crystal & system & theory & remark & average distance from Si to its bonded neighbors [Å] & effective coordination number (ECN) of silicon & average distance from Ti to its bonded neighbors [Å] & effective coordination number (ECN) of titanium \\
\hline
anatase TiO2 with 4 Si for Ti in 8 formula units & one quasi-random cell, stress-free, space group P2221 & r2SCAN+rVV10 & not checked against measurements & 1.793 & 5.9 & 1.922 & 5.9 \\